First-principles data

Crystal & Case & Method & Remark & Result \\
\hline
Si$_{36}$N$_{22}$C$_{28}$H$_{54}$ model of a-SiCN:H at 39 at% H & reaction Si-N + HF → Si-F + H-N of one molecule with one Si-N bond, N bound to 3 Si is displaced from Si with 1 H and 3 N ligands, at a single representative 1.73 Å bond forming Si–N–Si angles of 100° and 131° & PBE0-D3(BJ) on r2SCAN+rVV10 geometries & the glass is a bond-switching model & calculated band gap E$_g$ at Γ of the pristine host (no molecule present) 5.67 eV; calculated reactant-state energy gap of the cell at the Gamma point (molecule alongside) 5.69 eV \\
gaseous LuCl2 & name: lutetium dichloride & ωB97X-D3(BJ) & - & q$_{Hirshfeld}$(Lu) 0.60 e; Hirshfeld atomic charge of each Cl -0.30 e; unpaired spin population on lutetium from Hirshfeld analysis 0.94; Hirshfeld spin population per Cl atom 0.03 \\